PET-OMAD-S (machine-learned potential) predicts that As₃Ga₂PSb₂ in Pmm2, no. 25 has a frequency of the lowest Γ-point optical mode (negative values denote imaginary frequencies) of -60.87 cm-1. PET-OMAD-S (machine-learned potential) gives La₂PSe in R3̄m, no. 166 an atomic volume of 27.3 Å3/atom.